Calculated properties

non-crystalline SiO<sub>2</sub> carrying 4.1 OH per nm² of surface, Si atom (in C6H16NSi; bonded to 2 H and N, and to O of the surface) of reacted SiH3(NiPr2) (split into C6H16NSi (on O) and H (on Si)), 0.69 nm⁻² coverage | r²SCAN ΔSCF on r²SCAN+rVV10 geometries (remark: not checked against measurements; one small patch, and a learned potential made the glass; the surface is metastable, as it has a lower form; other products may be lower) | Si 2p3/2 core-electron binding energy shift (ΔCEBE) relative to Si attached to 3 H and N in an isolated SiH<sub>3</sub>(NiPr<sub>2</sub>) molecule: 1.10 eV | initial-state part of the Si 2p3/2 shift (relative to Si bonded to 3 H and N in gaseous SiH3(NiPr2)): 1.72 eV | final-state (screening) part of the Si 2p3/2 shift (relative to Si bonded to 3 H and N in gaseous SiH3(NiPr2)): -0.62 eV
non-crystalline HfO<sub>2</sub> carrying 6.7 OH per nm² of surface, Si atom (bonded to O and 3 C) of intact adsorbed SiMe3(OEt), 0.84 nm⁻² coverage | r²SCAN ΔSCF on r²SCAN+rVV10 geometries (remark: not checked against measurements; one small patch, and a learned potential made the glass) | core-level Si 2p3/2 binding-energy shift (relative to Si bonded to O and 3 C in gaseous SiMe3(OEt)): -0.43 eV | initial-state part of the Si 2p3/2 shift (relative to Si bonded to O and 3 C in gaseous SiMe3(OEt)): 0.63 eV | final-state (screening) part of the Si 2p3/2 shift (relative to Si bonded to O and 3 C in gaseous SiMe3(OEt)): -1.06 eV
bare α-Al2O3(0001), Si atom (in Br3Si; bonded to 3 Br, and to 3 O and Al of the surface) of reacted SiBr4 (split into Br3Si (on Al and O) and Br (on Al)), coverage 0.73 per nm² | r²SCAN ΔSCF on r²SCAN+rVV10 geometries (remark: not checked against measurements; other products may be lower) | Si 2p3/2 CLS relative to Si coordinated to 4 Br in an isolated SiBr<sub>4</sub> molecule: -0.92 eV | Si 2p3/2 CLS in the initial-state approximation, relative to Si bonded to 4 Br in an isolated SiBr<sub>4</sub> molecule: -0.01 eV | electronic relaxation part of the silicon 2p3/2 XPS shift, referenced to Si attached to 4 Br in SiBr<sub>4</sub> vapour: -0.91 eV
pristine p(2×2)-reconstructed Si(100) with buckled dimers, Si atom (bonded to 3 Cl and Si, and to Si of the surface) of intact adsorbed Si2Cl6, 0.85 nm⁻² coverage | r²SCAN ΔSCF on r²SCAN+rVV10 geometries (remark: not checked against measurements; at best metastable, as a reacted form is lower) | Si 2p3/2 core-level shift with respect to Si bound to 3 Cl and another Si in gaseous Si<sub>2</sub>Cl<sub>6</sub>: -2.39 eV | Si 2p3/2 chemical shift in the initial-state approximation, referenced to silicon bonded to 3 Cl and one Si in the free Si<sub>2</sub>Cl<sub>6</sub> molecule: -0.36 eV | core-hole screening contribution to the Si 2p3/2 binding energy shift with respect to Si bound to 3 Cl and another Si in gaseous Si<sub>2</sub>Cl<sub>6</sub>: -2.03 eV
bare NiAl(110), Si atom (in CH3Cl2Si; bonded to C and 2 Cl, and to Ni of the surface) of reacted SiMeCl3 (split into CH3Cl2Si (on Ni) and Cl (on Al and Ni)), coverage 1.08 per nm² | PBEsol ΔSCF on r²SCAN+rVV10 geometries (remark: not checked against measurements; other products may be lower) | core-level Si 2p3/2 binding-energy shift (relative to Si bonded to C and 3 Cl in gaseous SiMeCl3, after adding the adsorbate-free surface's work function): -3.13 eV
Ir(111), with a quarter layer of O in fcc hollows (2×2), Si atom (in C6H14NSi; bonded to N, and to O and 2 Ir of the surface) of reacted SiH3(NiPr2) (split into C6H14NSi (on Ir and O), 2 × H (on Ir) and OH (with O from the slab, with no bond to the surface)), coverage 0.98 per nm² | RPBE ΔSCF on r²SCAN+rVV10 geometries (remark: not checked against measurements; other products may be lower) | Si 2p3/2 core-level shift with respect to gaseous SiH<sub>3</sub>(NiPr<sub>2</sub>) (its Si bound to 3 H and N) after addition of the adsorbate-free surface work function: -0.35 eV
O-covered Mo(110) (0.50 ML, threefold sites, 2×1), Si atom (bonded to 3 H and N) of intact adsorbed SiH3(NiPr2), 0.89 nm⁻² coverage | r²SCAN ΔSCF on r²SCAN+rVV10 geometries (remark: not checked against measurements; at best metastable, as a reacted form is lower) | Si 2p3/2 core-level shift with respect to gaseous SiH<sub>3</sub>(NiPr<sub>2</sub>) (its Si bound to 3 H and N) after addition of the adsorbate-free surface work function: -0.64 eV | initial-state part of the Si 2p3/2 shift (relative to Si bonded to 3 H and N in gaseous SiH3(NiPr2), after adding the adsorbate-free surface's work function): 1.67 eV | final-state (screening) part of the Si 2p3/2 shift (relative to Si bonded to 3 H and N in gaseous SiH3(NiPr2), after adding the adsorbate-free surface's work function): -2.31 eV
uncovered (111) face of rhodium, Si atom (in Cl2Si; bonded to 2 Cl, and to 3 Rh of the surface) of reacted SiH2Cl2 (split into Cl2Si (on Rh) and 2 × H (on Rh)), 1.01 nm⁻² coverage | RPBE ΔSCF on r²SCAN+rVV10 geometries (remark: not checked against measurements; other products may be lower) | Si 2p3/2 CLS (reference: Si bonded to 2 H and 2 Cl in SiH<sub>2</sub>Cl<sub>2</sub> gas, adsorbate-free surface WF added): -3.31 eV
uncovered (0001) face of ruthenium, Si atom (bonded to H and 3 Cl) of intact adsorbed SiHCl3, 0.99 nm⁻² coverage | PBEsol ΔSCF on r²SCAN+rVV10 geometries (remark: not checked against measurements; at best metastable, as a reacted form is lower) | Si 2p3/2 binding energy plus the adsorbate-free surface's work function, minus the 2p3/2 binding energy of Si bonded to H and 3 Cl in gas-phase SiHCl<sub>3</sub>: -1.47 eV
amorphous InGaZnO4 with 6.9 OH per nm², Si atom (in Cl4HOSi2; bonded to 3 Cl and Si) of the adsorbed product of the step O-Si(SiCl3)Cl2* + H2O → O-Si(SiCl3)Cl(OH)* + HCl (earlier: Si2Cl6 binds at O-H and loses Cl as HCl; SiCl3 = trichlorosilyl), coverage 0.86 per nm² | r²SCAN ΔSCF on r²SCAN+rVV10 geometries (remark: not checked against measurements; one small patch, and a learned potential made the glass; the surface is metastable, as it has a lower form; the product may have lower forms) | Si 2p3/2 core-level shift with respect to Si bound to 3 Cl and another Si in gaseous Si<sub>2</sub>Cl<sub>6</sub>: -1.40 eV | Si 2p3/2 chemical shift in the initial-state approximation, referenced to silicon bonded to 3 Cl and one Si in the free Si<sub>2</sub>Cl<sub>6</sub> molecule: -0.63 eV | core-hole screening contribution to the Si 2p3/2 binding energy shift with respect to Si bound to 3 Cl and another Si in gaseous Si<sub>2</sub>Cl<sub>6</sub>: -0.77 eV
β-Si<sub>3</sub>N<sub>4</sub>(0001) termination carrying 6.0 NH<sub>2</sub> + 6.0 NH per nm², Si atom (bonded to 3 Cl and Si) of intact adsorbed Si2Cl6, 0.67 nm⁻² coverage | PBEsol ΔSCF on r²SCAN+rVV10 geometries (remark: not checked against measurements) | Si 2p3/2 core-level shift with respect to Si bound to 3 Cl and another Si in gaseous Si<sub>2</sub>Cl<sub>6</sub>: -2.52 eV
uncovered (111) face of copper, Si atom (bonded to 3 H and C, and to 2 Cu of the surface) of intact adsorbed SiH3Me, 1.14 nm⁻² coverage | RPBE ΔSCF on r²SCAN+rVV10 geometries (remark: not checked against measurements) | core-level Si 2p3/2 binding-energy shift (relative to Si bonded to 3 H and C in gaseous SiH3Me, after adding the adsorbate-free surface's work function): -1.83 eV
clean NiSi(010) slab (Miller indices referred to the Pnma cell with b shortest), Si atom (bonded to 2 H and N, and to 2 Ni and Si of the surface) of intact adsorbed SiH3(NiPr2), 0.89 nm⁻² coverage | PBEsol ΔSCF on r²SCAN+rVV10 geometries (remark: not checked against measurements; the thin slab distorts; the surface is metastable, as it has a lower form) | Si 2p3/2 core-level shift with respect to gaseous SiH<sub>3</sub>(NiPr<sub>2</sub>) (its Si bound to 3 H and N) after addition of the adsorbate-free surface work function: -0.76 eV